O vacancy near the interface of a SiO2 layer on the polar faces of Al0.25Ga0.75N, d = 1.4 Å into a-SiO2 from the metal-polar (0001) Al0.25Ga0.75N interface (#1), site coordinated by 1 Ga and 2 Si by TASK (remark: one site in one model; includes a wider rearrangement of the stack; the carrier is trapped on other atoms nearby; not converged with the cell's size; the same calculation in HSE06 missed its lab check) → effective correlation energy U (negative for negative-U behavior), charge state +1 0.34 eV, effective correlation energy U (negative for negative-U behavior), charge state 0 0.61 eV
substitutional N on a threefold-coordinated Ge site with three Ge neighbors near the SiO2/Ge(001) interface, z = 1.0 Å into Ge, with z = 0 at interface 2 by hybrid DFT (HSE06) (remark: one site in one model; shallow levels aren't counted) → thermodynamically stable charge state across the entire band gap of Ge 0.00 e
w-AlN, Cd at the Al position (Cd_Al), charge 0, spin 1/2, about C3v symmetry, nucleus: N with 4 Al at 1.89 Å, 2.87 Å from the atom with the most spin, mean of 3 alike by r2SCAN on HSE06 geometries (remark: in a test radical the isotropic part was over 25% off the all-electron value) → ¹⁴N isotropic hyperfine coupling constant 3.64 MHz, dipolar hyperfine coupling T of ¹⁴N (A∥ = A_iso + 2T) 2.61 MHz
c-BN, pair made of Si at the B position and Si at the B position (Si_B–Si_B), most stable configuration of each charge state by hybrid DFT (HSE06) (remark: the pair may not be bound; not checked against measurements) → V_rel (q = +2, E_F = VBM) 13.9 Å³, relaxation volume ΔV_rel of the +2 charge state, Fermi energy at the conduction band edge 15.0 Å³, lowest (most negative or least positive) strain derivative of the formation energy among defect orientations, (001) biaxial tension, charge state +2, Fermi level at the valence band maximum -550 meV/%, (dE_f/dε_∥)_max over orientations, (001) biaxial strain, tension positive, q = +2, E_F = E_VBM -545 meV/%, rate of change of the formation energy with uniaxial-stress tensile strain along [110], q = +2, Fermi energy at the valence band edge, lowest value over orientations -277 meV/%, maximum strain derivative of the defect formation energy over orientations, uniaxial tension along [110], charge state +2, Fermi level at the VBM -273 meV/%
H interstitial in amorphous In-Hf-O (In:Hf = 5:1), charge state -1, hydroxyl group, O–In bonds 2.16 and 2.51 Å, O–Hf bond 2.17 Å, nearest H···O contact 1.71 Å by DFT (r2SCAN) (remark: a learned potential made the glass; this method's wavenumbers just missed their lab check) → harmonic O-H stretching frequency 2993 cm⁻¹, d(O–H) 1.001 Å, net Bader charge of H 0.62 e
monoclinic ZrO2 (space group No. 14), pair made of C at the O position and Ti at the Zr position (C_O–Ti_Zr), charge -1, spin 1/2, on the O site with 4 Zr at a mean 2.21 Å, about C1 symmetry, nucleus: O with 3 Zr at 2.12 to 2.21 Å and 1 Ti at 2.32 Å, 2.57 Å from the atom with the most spin by DD-PBE0 on HSE06 geometries (remark: this charge is never the stable one) → isotropic ¹⁷O HFCC -22.2 MHz, ¹⁷O anisotropic HFCC A_aniso (A∥ = A_iso + 2A_aniso) -9.63 MHz, ¹⁷O nuclear quadrupole coupling e²Qq/h -1.27 MHz, integrated spin magnetization in the atom's Voronoi volume 0.060 electrons
RuAl/Hf0.5Zr0.5O2/RuAl capacitor (polar Pca2_1 (001) film, (110) electrodes, short-circuited), 8 cation planes thick, ordered alloy, CsCl-type RuAl strained to fit the film, abrupt single-domain model, polarization counted from cubic fluorite, with 1/2 O removed and 1/2 N added for each outermost cation at its top interface, polarized away from the top interface by r2SCAN+rVV10 (remark: not checked against measurements) → normal component of the zero-field polarization for the geometry of the film's central layers, measured from centrosymmetric cubic fluorite 54.7 μC cm⁻², displacement field D in the middle of the film 54.7 μC cm⁻², perpendicular strain ε_⊥ at the centre of the film, measured from bulk with the same in-plane lattice -0.1 %, average out-of-plane polar off-centering of cations relative to anions in the bulk 0.29 Å
a-InGaZnO (In:Ga:Zn = 1:1:4) with one O atom replaced by Cl, Fermi energy set to the CBM, with respect to ½Cl2 and ½O2 by DD-PBE0 (remark: a learned potential made the glass; not checked against measurements) → standard deviation of the defect formation energy across sites (q = +1) 0.76 eV
GaN(0001):F (3 F per 4 top Ga), etch step *GaF + HCl(g) → *GaF-Cl + H (on 1 N), where Cl is shared with Ga (HCl splitting its H-Cl bond), initial first coordination shell of one Ga: F at 1.77 Å and N at 1.95, 1.97, 1.97 Å, in-plane cell area 1.05 nm² by r2SCAN+rVV10 (remark: the polar slab has an unscreened field) → zero-point energy change upon adsorption prior to reaction 0.04 eV
a-InGaZnO4 (cooling rate 270 K/ps), In atom (bonded to 5 O; 2.06 Å from the defect) at an O vacancy (charge +2; the missing O was bonded to 1 In and 2 Ga; nearest metals Ga at 2.0 Å, In at 2.1 Å, In at 2.8 Å, Ga at 3.0 Å and Ga at 3.1 Å) by HSE06 on r2SCAN geometries (remark: such values missed their lab check, which had only other elements; a learned potential made the glass) → ¹¹⁵In quadrupole coupling C_Q (eQV_zz/h) 265 MHz
SiBrCl2* scission to SiBrCl* + Cl* on Si-terminated ZrSi2 (021) (axis convention c < a < b) by r2SCAN+rVV10//rev-vdW-DF2 (remark: the same calculation in rev-vdW-DF2 missed its lab check; the barrier may be too low, as DFT didn't follow the whole path) → forward barrier E_a,fwd, referenced to the adsorbed reactant 0.42 eV
otherwise H-terminated (111) face of diamond, reaction NH2* → NH* + H* (decomposition of an adsorbed fragment; the group's H moves to a surface C atom that is two bonds from its site) at two neighbouring top atoms (C-NH2 and bare C), cell area 0.88 nm² by HSE06-D3(BJ)//r2SCAN+rVV10 with a ωB97M-V cluster correction (remark: not checked against measurements) → E_rxn 0.00 eV